Calculated properties

Task: estimate the RPBE ΔSCF on r2SCAN+rVV10 geometries result for a surface Ir atom (bonded to H and 9 Ir, and to C and B of the adsorbate; 0.1 Å above the adsorbate-free surface's top heavy atom) beside reacted BMe3 (split into C2H6B (on Ir) and CH3 (on Ir)) on bare Ir(111) slab (surface coverage 0.98 nm⁻²) (remark: its lab check passed, but had no case like this; other products may be lower).
Answer: core-level Ir 4f7/2 binding energy (from the Fermi level, calibrated to one measured line) 60.66 eV and core-level Ir 4f7/2 binding-energy shift (relative to the substrate's own line) -0.15 eV